Simulation summary

BaMgPF (P4/nmm), neutral P vacancy, 64-atom cell | HSE06 (remark: doubtful) | total magnetic moment per cell 1 μB
Na2TiF6 (P-31m), O substituting for F, 1 in 18 | B3LYP | theoretical largest energy gap near the Fermi level 3.562 eV | theoretical electronic gap between occupied and empty levels 3.562 eV | total magnetic moment per cell 1 μB | largest atomic spin magnetic moment 0.845 μB
MgSrC₄ (C2/m) | HSE06 (remark: doubtful: the cell and its end members may not have kept one structure) | mixing energy relative to MgC₂ and SrC₂ in the C2/m structure 0.292 meV atom⁻¹
CoTaTe₅ (Cmcm), 2D slab, layer count 2 | PBEsol | density of states within about 0.2 eV of the Fermi energy 0.594 states/eV per atom
Ru₆WTa (P4/mmm), neutral Bᵢ, 32-atom supercell | PBEsol | density of states within about 0.4 eV of the Fermi energy 0.891 states/eV per atom
NbRbI₂Cl₄ (P1̄) | r2SCAN (remark: doubtful) | hole effective mass mh* harmonically averaged over directions 2.768 mₑ
Pt3Cu4 (C2/m), (100) surface, 5.2 Å film | r2SCAN | surface formation energy 1.8 J m-2
PdRuLaSi₂ (I4̄m2) | PBEsol | lowest zone-center optical phonon frequency (negative if imaginary) 122.4 cm^-1